According to HSE06-D3//r2SCAN+rVV10, SiH3(NMe2) adsorbed on dried amorphous SiO2, with strained, exposed Si and 1.4 free OH per nm² (coverage 0.69 per nm², reacted: split into SiC2H8N (on O) and H (on Si), 1 Si-H bond opened) (remark: the same calculation in r2SCAN+rVV10 missed its lab check; one small patch, and a learned potential made the glass; the surface is metastable, as it has a lower form; other products may be lower) has a reactive adsorption energy from the gas (negative if exothermic) of -3.44 eV. According to scalar-relativistic CCSD(T), an isolated pair of neutral Cd and Te atoms (lowest electronic state found, relative to the separate atoms) (remark: not checked against measurements; less sure, as one determinant describes the pair poorly) has an interaction energy at a separation of 0.8 Å of 709.6 eV and an interaction energy at a separation of 0.9 Å of 454.3 eV. At the rev-vdW-DF2 level, the reaction Cu(P(CH3)3)Cp(g) + 9/2 [AlH(CH3)2]2(g) → CuAl2(s) + AlCp(g) + 6 Al(CH3)3(g) + P(CH3)3(g) + 9/2 H2(g) (remark: this method missed its lab check, putting depositions too far uphill) shows a reaction energy (electronic) of 2.77 eV, a ΔG at 200 °C with each gas at 1 bar of -2.29 eV, a ΔG at 300 °C with each gas at 1 bar of -3.25 eV and a ΔG at 400 °C with each gas at 1 bar of -4.21 eV. At the PBEsol on HSE06 geometries level, the P self-interstitial (P_i) in cubic gallium phosphide (charge 0, spin 1/2, about Cs symmetry, nucleus: P with 4 Ga at 2.32 to 2.36 Å, 3.79 Å from the atom with the most spin, mean of 2 alike) (remark: the isotropic part lacks core polarization; in a test radical the isotropic part was over 25% off the all-electron value) shows a ³¹P Fermi contact hyperfine constant of 50.4 MHz and an axial hyperfine parameter b of phosphorus-31 (with A∥ = a + 2b) of 5.89 MHz. According to ωB97M-V//ωB97X-D3(BJ), the gas-phase dissociative ionization e⁻ + TMDSO → (CH3)2SiHOSi(CH3)2⁺ + H + 2 e⁻ (parent molecule: 1,1,3,3-tetramethyldisiloxane) (remark: not checked against measurements) has a 0 K thermochemical threshold energy of 9.75 eV. At the HSE level, H interstitial in amorphous In-Ga-Zn-O (In:Ga:Zn = 5:1:6) (162-atom sample no. 6, Fermi level at the conduction band minimum, against ½H2) (remark: a learned potential made the glass; the activation energy is too high, to judge by measurements) shows an E_form,min + E_mig (long-range), charge +1 of 0.17 eV. At the PBE0-D3(BJ) level, gaseous SnCl3(NEt2) shows a closest Sn-Cl separation between the central atom and its ligands of 2.304 Å, a r_max(Sn–Cl), central atom to ligand of 2.321 Å, a Sn-N bond distance, center to ligand of 2.004 Å, a q_IAO of the central Sn of 1.32 e and a net atomic charge of the central tin atom by Bader partitioning of 2.07 e. At the ωB97M-V/SMD//B3LYP-D4 with no outer waters level, aqueous-phase [Zn(C7H5O2)(H2O)5]+ (octahedral, singlet, ligand bound by 1 carboxyl O; ligand, in any protonation state: benzoate) shows a HOMO eigenvalue of -9.504 eV, a LUMO level (possibly a diffuse orbital) of 0.384 eV, a solvation energy from a continuum solvent model of -349.3 kJ mol⁻¹ and a dipole moment about the center of mass of 18.63 D. At the HSE06 + Boltzmann transport with a constant relaxation time level, HfCuSi2 [P4/nmm] (r2SCAN structure) (remark: the same calculation in r2SCAN missed its lab check on Hall coefficients for a constant mean free path) shows an ordinary Hall coefficient for B ∥ a and ωcτ ≪ 1 at 295 K (RH < 0 for electrons) of 4.35 ×10⁻¹⁰ m³/C, an ordinary Hall resistivity per unit field ρH/B at 295 K for weak B along c (negative for electron-like conduction) of 0.769 ×10⁻¹⁰ m³/C and an ordinary RH at 295 K (low-field limit, directional average, negative if electron-like) of 3.16 ×10⁻¹⁰ m³/C. According to optB86b-vdW on r2SCAN geometries, Co migration by the interstitial mechanism in VN [P-6m2] (remark: not checked against measurements) has a migration energy for three-dimensional diffusion of 2.63 eV and a highest saddle-point energy along the Co diffusion path relative to bulk Co of 9.73 eV. According to r2SCAN+rVV10, Ga-doped polar orthorhombic Hf0.5Zr0.5O2 (Pca2₁) with Ga on 12.5% of cation sites and charge-compensating vacancies on 3.12% of O sites ((111) film at 0% biaxial strain, one quasi-random Hf14Zr14Ga4O62 cell) has a mass density ρ of 7.854 g/cm³ and an ω_eff of the polar phonons of 291 cm^-1. At the rev-vdW-DF2//r2SCAN+rVV10 level, the reaction HfCp(NMe2)3 → C11H22HfN3* + H* (by C-H scission; HfCp(NMe2)3 = (cyclopentadienyl)tris(dimethylamido)hafnium) at a full inhibitor layer of benzaldehyde (bound by benzaldehyde → C7H5O* + ½ H2; 2.5 per nm²) on bare Ru(0001) (1.57 nm² cell) (remark: not checked against measurements; a product has no bond to the surface, and might desorb) shows a reaction energy from the separated reactants to the adsorbed products of -0.04 eV. At the PBEsol (partly with r2SCAN force constants) + T-matrix and Boltzmann transport level, As on Ga's site in α-Ga2O3 [R-3c] (neutral, averaged over directions) (remark: the same calculation in r2SCAN missed its lab check; may not be converged in the phonon mesh) shows a lattice thermal conductivity at 300 K for a defect concentration of 1 × 10¹⁷ cm⁻³ of 15.3 W/m·K, a lattice thermal conductivity (LTC) with 1 × 10^18 defects/cm^3 at T = 300 K of 15.2 W/m·K, a κph (T = 300 K, n_def = 1 × 10¹⁹ cm⁻³) of 15.1 W/m·K, a kph (300 K, defect conc. 1e20 cm⁻³) of 14.1 W/m·K and a lattice thermal conductivity κL (300 K, 1e21 defects/cm³) of 9.88 W/m·K. At the ωB97X-D3(BJ) level, gaseous SnMe3I⁻ (doublet, anion of: iodotrimethyltin) shows a length of the shortest bond between central Sn and ligand C of 2.171 Å, a maximum Sn–C distance (central atom to ligand) of 2.228 Å, a Sn–I separation of 3.091 Å, a smallest C–Sn–C valence angle of 99 °, a largest C–Sn–C bond angle of 102 ° and a minimum bond angle θ(C–Sn–I) of 93 °. According to scalar-relativistic CCSD(T), the Co–Pd pair (neutral atoms, isolated) (lowest electronic state found, classical scattering by the repulsive part of the potential, by centre-of-mass energy) (remark: not checked against measurements; less sure, as one determinant describes the pair poorly) has a diffusion cross section at 100 eV of 3.91 Å², a diffusion cross section at 300 eV of 2.47 Å², a diffusion cross section at 1000 eV of 1.39 Å² and a diffusion cross section at 3000 eV of 0.758 Å². According to scalar-relativistic LDA, the Ga–Os pair (neutral atoms, isolated) (lowest electronic state found, relative to the separate atoms) (remark: not checked against measurements) has an interaction energy at a separation of 0.8 Å of 459.4 eV and an interaction energy at a separation of 0.9 Å of 275.8 eV. At the r2SCAN+rVV10 level, the removal of one surface atom as Pd(g) on initially bare Pd(111), after adsorbing 15.3 H per nm² (0.79 nm² cell) (remark: not checked against measurements; an upper bound; its electronic state is in doubt; r2SCAN+rVV10's magnetism here may be an artefact) shows an energy of removal at the most favourable site found, using surface ligands where any are needed of 5.72 eV. At the HSE level, V_O near the interface of orthorhombic Hf0.5Zr0.5O2 with its (100) face on amorphous SiO2 (0.7 Å into the orthorhombic Hf0.5Zr0.5O2 from interface 1, total charge 0, reaction: the O vacancy + H2 → 2 H on its cations) (remark: one path at one site in one model; the start was held apart, and is no minimum; the H2 is bound to the site; not checked against measurements) shows a ΔE = E_final − E_initial of -2.05 eV. At the transition-state theory on rev-vdW-DF2//r2SCAN+rVV10 level, the reaction Mo(C6H6)* + H2 → Mo(H2)* + C6H6 (with the co-reactant's H-H bond parted) on Mo(C6H6)* on a-Al2O3 (7.2 OH/nm², formed via Mo(C6H6)2 → Mo(C6H6)* + C6H6) (1.11 nm² cell, gas at 10 Pa) (remark: not checked against measurements; a higher saddle may lie on the way; a lower path may exist; a spin crossing wasn't calculated; an upper limit; one patch of a glass that a learned potential made; the precursor's own reaction is doubtful; the products lie above the transition state; the slab has a lower form) shows an Ea(from adsorbed state, 250 °C) in the Arrhenius rate law of 0.58 eV, a log10[k(250 °C)/s⁻¹] for the adsorbed precursor state reacting of 7.8 and a lg of the reactive collision probability at the surface at 250 °C of -12.8. According to HSE06-D3(BJ)//r2SCAN+rVV10, the etch step (*Si)2(*SiH)CF + HF(g) → (*Si)(*SiH)CHF + *SiF (HF breaking the C-Si back bond; C in place of the reacting Si atom) on (100) silicon with a 2×1 dimer reconstruction and every dimer atom singly H-terminated (1.18 nm² cell) (remark: its k-points omit Γ, so the gap may be too wide) has a theoretical pre-reaction bandgap of the thin slab with surface states of 2.06 eV, a highest occupied level of the slab relative to the vacuum level before reaction of -5.70 eV, a vacuum-referenced lowest unoccupied eigenvalue of the slab prior to the step of -3.64 eV, a theoretical electronic band gap of the thin slab in the transition structure, with surface states included of 2.09 eV and a theoretical band gap of the thin slab with adsorbed products, including surface states of 2.27 eV. At the r2SCAN+rVV10 with PBEsol's Born charges and ε∞ level, (La, Sc) co-doped Ruddlesden-Popper Sr3Ti2O7 (1 La on Sr sites and 1 Sc on Ti sites per 2 formula units) (lowest arrangement found, stress-free, space group P1, the ideal Ruddlesden-Popper cell's axes a ≤ b, single domain at 0 K and fixed strain) (remark: this method missed its lab check; the cell is polar, so this may be a frozen ferroelectric's response) shows a mean static relative permittivity of 58.2, a static dielectric constant along a of 88.4, a b-axis static k value of 62.4 and a static dielectric tensor component εcc of 23.8. According to rev-vdW-DF2, the reaction Al(N(CH3)2)* → Al* + N(CH3)2* on Al/Ir-terminated IrAl(110) (remark: this method missed its lab check) has an activation energy (Ea) relative to the adsorbed reactant state of 1.30 eV. According to r2SCAN+rVV10, the reaction Si2H6(g) → SiH3* + SiH3* (dissociative adsorption; SiH3 goes to the Si atom and SiH3 to the Ge atom) at the two atoms of one dimer (bare Si and bare Ge) on otherwise H-terminated Si0.5Ge0.5(001)-(2×1), coherently strained to Si (−2.0% strain) (2.36 nm² cell) (remark: one random arrangement of the alloy) has a zero-point vibrational energy (ZPVE) correction to the barrier height, measured from the adsorbed state of -0.06 eV, a ZPE correction to the transition state energy, referenced to the separated reactants of -0.03 eV, a zero-point energy correction to the adsorption energy before reaction of 0.03 eV and a difference in zero-point energy between the product and the separated reactants (product minus reactants) of 0.04 eV. At the ωB97M-V/SMD//B3LYP-D4 level, the second transition state in the aqueous cleavage of the Zr-O bond of ZrF3-OZr(OH)3 (a cluster model of ZrO2) by H2O2 (keeping its O-O bond) (3 further explicit waters, etchant at 1 mol/L, a path on which the metal first binds the new group; at this point: H transfer) shows a WBI(Zr–O_leaving) of 0.53, an intrinsic atomic orbital partial charge on the central zirconium atom of 1.91 e and a net atomic charge of the leaving O from IAO population analysis of -0.83 e.